| Formula | System | Theory | Remark | Co 2p3/2 binding energy (referenced to the Fermi level, calibrated to one measured line) [eV] |
|---|---|---|---|---|
| adsorbate-free Co(0001) | surface Co atom (bonded to H and 9 Co; level with the adsorbate-free surface's top heavy atom; one of 4 alike) beside the adsorbed product of the step H2 → H* + H* (H2 dissociates at a bond to H), coverage 1.19 per nm² | RPBE ΔSCF on r2SCAN+rVV10 geometries | its calibration, in a metal, may not carry over; the product may have lower forms; about the mean of a spin-split line | 778.15 |
| clean CoSi2(111) surface with Si–Co–Si trilayer termination | surface Co atom (bonded to 7 Si, and to Cl of the adsorbate; 0.5 Å below the adsorbate-free surface's top heavy atom; one of 2 alike) beside intact adsorbed SnCl4, coverage 0.91 per nm² | r2SCAN ΔSCF on r2SCAN+rVV10 geometries | its lab check passed, but had no case like this; partly dissociated, with a bond stretched by over 18%; its calibration, in a metal, may not carry over; at best metastable, as a reacted form is lower | 778.24 |
| adsorbate-free Cu(111) | Co atom (in C6H5CoO; bonded to 6 C, and to 3 Cu of the surface) of the adsorbed product of the step CoCp(CO)2 → Co(C5H5)(CO)* + CO*, coverage 1.14 per nm² | RPBE ΔSCF on r2SCAN+rVV10 geometries | its lab check passed, but had no case like this; not fully relaxed in its magnetic state; its calibration, in a metal, may not carry over; the product may have lower forms; less sure for a transition metal in a compound | 778.57 |